First-principles data

[LAK on r2SCAN geometries] InAs (F-43m) with Ti on 3.12% of the In sites (5.6×10²⁰ cm⁻³), periodic array of neutral dopants, at the undoped r2SCAN+rVV10 lattice, site symmetry -42m, no spin-orbit coupling (remark: not checked against measurements; another form is close in energy, and other methods may prefer it): mean energy of the minority-spin Ti d level in the conduction band (above the valence band edge) = 2.11 eV, bottom of the minority-spin Ti d level in the conduction band (above the valence band edge) = 1.70 eV, top of the minority-spin Ti d level in the conduction band (above the valence band edge) = 2.81 eV, filling of the minority-spin Ti d level in the conduction band = 0.0 %, share on Ti of the minority-spin Ti d level in the conduction band = 48 %